Calculations on hafnium-doped InAs (F-43m) with a dopant concentration of 5.6×10²⁰ atoms/cm³ (3.12% of the indium replaced) (ordered doping with neutral centers, lattice parameters constrained to undoped r2SCAN+rVV10 values, excluding spin-orbit coupling) with TASK on r2SCAN geometries (remark: not checked against measurements; dopant states pin the Fermi level, so the carrier count is an estimate) yield a share of the conduction band edge on Hf of 0.6 % and a spin splitting of the conduction band edge (minority minus majority) of 0.018 eV.